| Compound | Space group | Case | Functional | Result |
|---|---|---|---|---|
| Cu | Fm-3m, no. 225 | atomic fluorine adsorbed on the (111) surface, unreconstructed vicinal (332), close-packed B-type steps (triangular microfacet), terrace width 11.7 Å, one F per 7.6 Å of step length, F at a step site bound to 1 step-edge Cu | PBEsol | height relative to the unrelaxed step edge 1.49 angstrom; lateral position relative to the bulk-terminated step edge (lower-terrace side positive) 0.86 angstrom; closest F-Cu contact 1.80 angstrom |
| Pt | Fm-3m, no. 225 | solute element Cu at the (111)-oriented free surface, Cu_ad bound to the close-packed B-step with a triangular microfacet, one adatom per 8.3 Å step length, non-reconstructed (332) vicinal slab, 12.8 Å terraces | PBEsol | height relative to the unrelaxed step edge -0.24 angstrom; lateral position relative to the bulk-terminated step edge (lower-terrace side positive) 2.10 angstrom; closest Cu-Pt contact 2.44 angstrom |
| Ni | Fm-3m | adsorbed atomic O on the (111) surface, unreconstructed, with the A step (close-packed, with a square microfacet), on the vicinal (557) surface with terraces 12.0 Å wide, one O per 7.3 Å of step, with O at the step, in an fcc hollow, bonded to 1 Ni of the step's edge and 2 Ni of the terrace | PBEsol | height relative to the unrelaxed step edge 1.13 angstrom; lateral position relative to the bulk-terminated step edge (lower-terrace side positive) -1.39 angstrom; closest O-Ni contact 1.81 angstrom |
| Ru | P63/mmc, no. 194 | atomic oxygen adsorbed on the (0001) surface, (01-19) vicinal, no reconstruction, terraces averaging 10.5 Å in width separated by alternating A- and B-type steps, coverage of one O per 8.1 Å of step, O adsorbed in an fcc hollow at the close-packed A-step with a square microfacet, binding to 2 Ru in the terrace and 1 Ru at the bottom of the step | PBEsol | height relative to the unrelaxed step edge -0.75 angstrom; lateral position relative to the bulk-terminated step edge (lower-terrace side positive) 3.21 angstrom; closest O-Ru contact 2.01 angstrom |
| Mo | Im-3m, no. 229 | solute element Si at the (110)-oriented free surface, Si atom adsorbed at the step, Si–Si spacing 8.1 Å along it, steps running along [1-11] between 11.5 Å terraces on non-reconstructed vicinal (5 4 -1) | PBEsol | height relative to the unrelaxed step edge -0.32 angstrom; lateral position relative to the bulk-terminated step edge (lower-terrace side positive) 2.37 angstrom; closest Si-Mo contact 2.49 angstrom |
| Rh | Fm-3m | adsorbed atomic O on the (111) surface, unreconstructed, with the A step (close-packed, with a square microfacet), on the vicinal (557) surface with terraces 13.1 Å wide, one O per 8.0 Å of step, with O at the step, bonded to 2 Rh of the step's edge | PBEsol | height relative to the unrelaxed step edge 1.07 angstrom; lateral position relative to the bulk-terminated step edge (lower-terrace side positive) 0.58 angstrom; closest O-Rh contact 1.86 angstrom |
| Ag | Fm-3m, no. 225 | atomic sulfur adsorbed on the (111) surface, unreconstructed, with the A step (close-packed, with a square microfacet), on the vicinal (557) surface with terraces 14.1 Å wide, one S per 8.6 Å of step, with S at the step, in an hcp hollow, bonded to 1 Ag of the step's foot and 2 Ag of the terrace | PBEsol | height relative to the unrelaxed step edge -0.55 angstrom; lateral position relative to the bulk-terminated step edge (lower-terrace side positive) 3.29 angstrom; closest S-Ag contact 2.43 angstrom |